Simulation summary

When Cu2 Pb1 Sb2 Sr1 (space group P$\bar{3}$m1) is calculated with HSE, the heat of formation is -0.4 eV atom⁻¹.
We ran DFT-LDA on O6 Sc1 Sr2 Ta1 (space group P4/mmm) and found that its heat of formation is -3.5 eV atom⁻¹.
We ran PET-OMat-S (machine-learned potential) on As4 Co4 Y3 (space group Immm) and found that its heat of formation is -0.8 eV atom⁻¹.
We ran HSE on Au1 Cu2 In4 (space group C2/m) (remark: doubtful: it includes the strain energy of another functional's geometry) and found that its heat of formation is -0.1 eV atom⁻¹.
We ran r²SCAN on Ba2 Ni2 Pd2 Sb3 (space group I$\bar{4}$m2) and found that its heat of formation is -0.6 eV atom⁻¹.
We ran GGA-PBEsol on NpNi2Pb2 (space group I4/mmm) and found that its heat of formation is 0.4 eV atom⁻¹.
When Ag2 Bi2 Sb1 Sn1 (space group Cm) is calculated with rev-vdW-DF2 (remark: doubtful: it includes the strain energy of another functional's geometry), the heat of formation is 0.1 eV atom⁻¹.
When Ge7 S2 Se1 Te4 (space group R3m) is calculated with GGA-PBEsol, the heat of formation is -0.1 eV atom⁻¹.
When Ag1 Au2 In1 Sb2 (space group P$\bar{4}$m2) is calculated with WC, the heat of formation is 0.0 eV atom⁻¹.
We ran MACE-MPA-0 (machine-learned potential) on IrGa2Al6 (space group P-62m) and found that its heat of formation is -0.3 eV atom⁻¹.
When Sn3Ge12Pb (space group P3m1) is calculated with PET-OMat-S (machine-learned potential), the heat of formation is 0.1 eV atom⁻¹.
When Al1 Ga1 S1 Se2 Te1 Zn1 (space group P1) is calculated with r²SCAN (remark: doubtful: it includes the strain energy of another functional's geometry), the heat of formation is -0.8 eV atom⁻¹.
When B2 Ca1 La1 Ni6 Pt2 (space group P6/mmm) is calculated with TPSS (remark: doubtful: it includes the strain energy of another functional's geometry), the heat of formation is -0.5 eV atom⁻¹.
We ran WC on Al1 Cd1 Cu3 Mg1 (space group P6$_3$mc) and found that its heat of formation is -0.2 eV atom⁻¹.
When SrCd5Bi4 (space group P-3m1) is calculated with HSE (remark: doubtful: it includes the strain energy of another functional's geometry), the heat of formation is -0.2 eV atom⁻¹.
When Sb4 Ta3 (space group I4/mmm) is calculated with PET-OMAD-S (machine-learned potential), the heat of formation is 0.0 eV atom⁻¹.
When Cd2 Se3 Te1 Zn2 (space group C2) is calculated with r2SCAN+D3(BJ) (remark: doubtful: it includes the strain energy of another functional's geometry), the heat of formation is -0.7 eV atom⁻¹.
We ran PET-MAD-S 1.6 (machine-learned potential) on Al1 Ga4 In1 P6 (space group Pmm2) and found that its heat of formation is -0.5 eV atom⁻¹.
When As1 Ga3 In3 N5 (space group Pm) is calculated with r2SCAN+D3(BJ), the heat of formation is -0.2 eV atom⁻¹.
When Al4 As1 Ga2 P5 (space group P3m1) is calculated with PET-OMAD-S (machine-learned potential), the heat of formation is -0.5 eV atom⁻¹.
We ran r2SCAN+rVV10 on LiCdBr3 (space group C2/m) (remark: doubtful: it includes the strain energy of another functional's geometry) and found that its heat of formation is -1.4 eV atom⁻¹.
When Hf6InBi (space group Pm-3) is calculated with AM05 (remark: doubtful: it includes the strain energy of another functional's geometry), the heat of formation is -0.1 eV atom⁻¹.
We ran PET-OMat-S (machine-learned potential) on Ti4SnSiN2 (space group P-6m2) and found that its heat of formation is -1.2 eV atom⁻¹.
When Cs1 F6 K1 Se1 (space group P312) is calculated with r²SCAN, the heat of formation is -2.4 eV atom⁻¹.